Simulation summary

Compound & Case & Method & Remark & Result \\
\hline
hydroxylated monoclinic-phase ZrO$_{2}$ (-111), bridging OH site density 4.5 per nm² & reaction O-H* + Hf(NMe2)4 → O-Hf(NMe2)3* + HNMe2 (first ligand exchange), A = 1.33 nm² per surface cell & HSE06-D3(BJ)//r²SCAN+rVV10 & r2SCAN+rVV10 missed its lab check on barriers & E$_{a}$ from the adsorbed state 0.23 eV; apparent barrier referenced to separated reactants -2.95 eV; reverse activation energy from the adsorbed products 0.76 eV; effective energy barrier including the desorption step (largest climb from any state to any later state) 0.55 eV \\
Ni_Si defect in the topmost plane of the Si-terminated (110) surface of Mo$_{3}$Si & - & rev-vdW-DF2 & - & Ni z-coordinate relative to the top atoms of the clean slab (positive towards vacuum) 0.01 Å; off-centre displacement of the nickel atom 0.04 Å; shortest Ni–Mo distance 2.47 Å; q$_{Bader}$(Ni) -0.42 e; greatest distance moved by a host atom 0.10 Å \\
bare Mo(110) as against amorphous HfO$_{2}$ with 6.7 × 10¹⁴ OH/cm² & initial uptake of tetrakis(dimethylamido)hafnium after the inhibitor butanal (100 Pa; a full layer wherever it stays), at 10 Pa precursor & transition-state theory on optB88-vdW//r²SCAN+rVV10 (no better than guessing on published processes) & r2SCAN+rVV10 missed its lab check on sticking probabilities; first steps on ideal surfaces, not a film's selectivity; one patch of a glass that a learned potential made; this approach missed its lab check on selectivity; uptake on HfO2 is rough; uptake on Mo(110) may be too high & orders of magnitude by which uptake on Mo(110) is faster than on HfO$_{2}$ at 150 °C -37.5; orders of magnitude by which uptake on Mo(110) is faster than on HfO$_{2}$ at 250 °C -32.3; orders of magnitude by which uptake on Mo(110) is faster than on HfO$_{2}$ at 350 °C -28.7 \\
*CH$_{3}$OH + *Cl → *CH$_{3}$O + *HCl on W(110) & - & harmonic transition-state theory on optB88-vdW//rev-vdW-DF2 & the same calculation in rev-vdW-DF2 missed its lab check on barriers & log10 k$_{fwd}$ (s⁻¹ per site, unit coverages) at 200 °C 1.6; log10 k$_{fwd}$ (s⁻¹ per site, unit coverages) at 300 °C 3.9; log10 k$_{fwd}$ (s⁻¹ per site, unit coverages) at 400 °C 5.5; log10(k$_{rev}$/s⁻¹) at 300 °C, per site at unit coverages 9.8 \\